Simulation summary

compound	symmetry	case	functional	remark	result
ordered AlSb0.75As0.25	P-43m, no. 215	P dopant on an Al site, an ordered alloy	DD-RSH-CAM	-	zero-phonon line energy E_ZPL for capture of an electron by the defect with charge +1 0.81 eV; Franck–Condon relaxation energy on electron trapping by the +1 charge state 0.16 eV; mean energy of the phonons coupled to electron capture by a center of charge +1 22 meV; lower-bound estimate of the Huang–Rhys parameter S for electron trapping in charge state +1 7.2; classical electron capture barrier ΔE_b (initial charge +1) 0.65 eV; emission peak energy for radiative electron capture in charge state +1 0.65 eV
Al2O3/Si(001) interface	-	O vacancy (charge 0; 3.8 Å into the amorphous Al2O3 from the interface; nearest its centre are Al at 1.3 Å, Al at 1.5 Å and O at 2.4 Å) in a stack	PBEsol on HSE06 geometries	atoms' shifts narrowly missed their lab check; one small model of the interface; includes a wider rearrangement of the stack	defect-induced chemical shift of the oxygen 1s binding energy (initial state, one atom, higher-valued of 2 environments at 2.7 Å from the defect centre) 0.36 eV; change in initial-state O 1s binding energy caused by the defect at one atom 2.8 Å from its centre 0.79 eV; change in initial-state O 1s binding energy caused by the defect at one atom 2.9 Å from its centre -0.07 eV; change in initial-state Al 2p binding energy caused by the defect at one atom 2.9 Å from its centre 0.54 eV; initial-state O 1s BE shift due to the defect for the atom with the lower of 2 distinct values 3.1 Å from its center -0.73 eV; defect-induced chemical shift of the oxygen 1s binding energy (initial state, one atom, higher-valued of 2 environments at 3.1 Å from the defect centre) 0.23 eV
the reaction Ru(dmbd)(CO)3* → Ru(CH3C(CH2)C(CH2)CH2)(CO)3* + H* on Ru(10-15) precovered with 11.8 H per nm²	-	1.69 nm² cell, dmbd: 2,3-dimethylbutadiene	r2SCAN+rVV10//rev-vdW-DF2	the same calculation in rev-vdW-DF2 missed its lab check on clean surfaces' barriers; an adsorbed state may be short-lived; it may split as it lands	activation barrier relative to the adsorbed reactant 1.61 eV
BN	F-43m	C on B's site next to a vacancy of B, charge 0, spin 1, about Cs symmetry, nucleus: C with 4 N at 1.40 to 1.53 Å, part of the defect, 4.04 Å from the atom with the most spin	r2SCAN on HSE06 geometries	in a test radical the isotropic part was over 25% off the all-electron value	isotropic HFCC for ¹³C -0.31 MHz; ¹³C anisotropic hyperfine parameter b (A∥ = a + 2b) 0.38 MHz
(0001) surface of LaF3	-	ligand transfer F* + Zn(CH3)2 → CH3* + ZnF(CH3), which hands CH3 to a top La atom (originally bonded to 9 F), 1.33 nm² cell	ωB97M-V//r2SCAN+rVV10	r2SCAN+rVV10 missed its lab check on barriers; a lower path may exist; the ligand ends on another atom	overall barrier including desorption (largest rise from any state to a later one) 2.62 eV
fluorinated α-Al2O3(0001) with 15.3 F/nm²	-	ligand transfer F* + SiCl4 → Cl* + SiFCl3, which hands Cl to a top Al atom (originally bonded to 3 O and 3 F; already with 2 Cl in place of as many F), 1.37 nm² cell	ωB97M-V//r2SCAN+rVV10	not checked against measurements	adsorption energy E_ads prior to reaction, with negative values for exothermic adsorption -0.38 eV
capacitor at V = 0 (film: wurtzite Al0.67Sc0.33N (0001), both electrodes: TiN (111) with Ti termination)	-	8 cation planes thick, ordered alloy with zigzag chains of the rarer cation, rock-salt TiN strained to fit the film, abrupt single-domain model, with 1 N removed and 1 O added for each outermost cation at its top interface, polarized toward the top interface	RPBE on r2SCAN+rVV10 geometries	not checked against measurements; the electrode is strained by up to 5.6%; a band edge is near the Fermi level in r2SCAN+rVV10, so carriers may spill into the film	out-of-plane electric field E_film (negative if opposed to the polarization P) -2.1 MV/cm
rhombohedral perovskite lanthanum aluminate	-	Cu dopant on an Al site, net spin 0 μB at charge +2 and 1 μB at charge +1	HSE06 hybrid DFT	the spin is unsure	mass-weighted structural difference ΔQ = (Σ m_i ΔR_i²)^½ between charge states +2 and +1 1.84 amu^½ Å; maximum displacement of any atom between the q = +2 and q = +1 geometries 0.12 Å
ordered Hf0.5Zr0.5O2	Cmmm, no. 65	Re dopant on a Hf site	r2SCAN with HSE06 band edges	-	zero-phonon line energy E_ZPL for capture of an electron by the defect with charge +1 2.83 eV; Franck–Condon relaxation energy on electron trapping by the +1 charge state 0.90 eV; mean energy of the phonons coupled to electron capture by a center of charge +1 84 meV; lower-bound estimate of the Huang–Rhys parameter S for electron trapping in charge state +1 10.7; classical electron capture barrier ΔE_b (initial charge +1) 1.04 eV; FWHM at 300 K of the luminescence from electron capture by a centre of charge +1 0.67 eV
low-cristobalite SiO2(101) (single-silanol coverage: 4.9 nm⁻²)	-	band of the torsion of OH bonded to Hf (one mode per cell) at the reacting site before the step Hf-O-H* + InMe3 → Hf-O-InMe2* + CH4 (earlier: HfCl4 binds at O-H and loses Cl as HCl, then H2O replaces the grafted group's Cl with OH, releasing HCl (three times)), 1.6 nm² cell	DFT (PBEsol)	not checked against measurements; less sure, as it couples to atoms that were held; rough, from few k-points	sum of the two in-plane components of the infrared intensity per cell 9.2 km/mol
product complex for the gas-phase ligand-exchange reaction Ti(C2H5)Cl3 + Zn(C2H5)2 → Ti(C2H5)2Cl2 + Zn(C2H5)Cl	-	singlet	ωB97M-V//ωB97X-D3(BJ)	not checked against measurements	298 K enthalpy referenced to the isolated reactants -50.6 kJ/mol
polar orthorhombic (Pca21) HfO2 with Sr on 6.25% of the cation sites and Nb on 12.5% of the cation sites	-	stress-free, one quasi-random Hf26Nb4Sr2O64 cell, single domain, axis 1 the long one and 3 along the polarization as counted from fluorite	HSE06 hybrid DFT	not checked against measurements	C44 84 GPa; C55 64 GPa; C66 107 GPa
antipolar orthorhombic (Pbca) ZrO2 with Tm on 6.25% of the cation sites and compensating vacancies on 1.56% of the O sites	-	stress-free, one quasi-random Zr30Tm2O63 cell	r2SCAN meta-GGA	not checked against measurements	min(a_pc, b_pc, c_pc) 5.059 Å; b_pc (a_pc ≤ b_pc ≤ c_pc) 5.124 Å; longest cell edge in the pseudocubic setting 5.278 Å
the reaction Si3H8* → SiH3SiHSiH3* + H* on Si-terminated IrSi(011) (axes b < a < c) precovered with 7.6 Si per nm²	-	1.57 nm² cell	harmonic transition-state theory on rev-vdW-DF2	this method missed its lab check on clean surfaces' barriers	decadic logarithm of the forward rate coefficient in s⁻¹ at 200 °C 11.1; decadic logarithm of the forward rate coefficient in s⁻¹ at 300 °C 11.2; decadic logarithm of the forward rate coefficient in s⁻¹ at 400 °C 11.3; log10 of the reverse rate coefficient in s⁻¹ per surface site at 300 °C, for unit coverages of the reacting species 2.1; log10 of the probability of reaction per surface impingement from the gas at 300 °C -0.7
HfC	Fm-3m	W migration by the vacancy mechanism, on Hf's site, paired with a vacancy of Hf	optB86b-vdW on r2SCAN geometries	not checked against measurements	solute–vacancy binding energy (positive = attractive) 0.65 eV
La on Si's site with added H near the interface of nitrided SiO2 on the polar faces of 4H-SiC	-	2.9 Å into the 4H-SiC from interface 1, the Si face, (0001), of 4H-SiC against nitrided SiO2	HSE06 hybrid DFT	one site in one model	total spin moment in charge state -1 1 Bohr magnetons; Hirshfeld spin population of the most spin-polarized atom, Si, charge state -1 0.49 Bohr magnetons